Calculated properties

Compound  Space group  Theory  Remark  Formation enthalpy [eV atom⁻¹]
trigonal TaVSi  P3m1, no. 156  rev-vdW-DF2  doubtful: it includes the strain energy of another functional's geometry  0.07
cubic Na₄H₃Cl  Pm3̄m, no. 221  PET-OMAD-S (machine-learned potential)  -  -0.55
rhombohedral CdGeN₂  R3m, no. 160  GGA-PBEsol  -  0.21
rhombohedral ordered Sn₀.₂₅Si₀.₇₅  R3m, no. 160  PET-MAD-S 1.6 (machine-learned potential)  -  0.14
cubic Ca₄S₃O  Pm3̄m, no. 221  r²SCAN  doubtful: it includes the strain energy of another functional's geometry  -2.46
tetragonal AgCuAl₂  P4/mmm, no. 123  PET-OMat-S (machine-learned potential)  -  -0.06
rhombohedral TaSiB₂  R3̄m, no. 166  GGA-PBE  doubtful: it includes the strain energy of another functional's geometry  0.33
rhombohedral ordered Sc₀.₅Al₀.₅N  R3̄m, no. 166  GGA-PBEsol  -  -1.67
TaTiC2  P-6m2  r²SCAN  -  -0.77
hexagonal Ni₃PdIn₂  P6̄m2, no. 187  optB86b-vdW  -  -0.08
rhombohedral Ti₃Mo₃Al₂  R32, no. 155  PET-OMat-S (machine-learned potential)  -  -0.27
NbWCN  P3m1  MACE-MPA-0 (machine-learned potential)  -  -0.41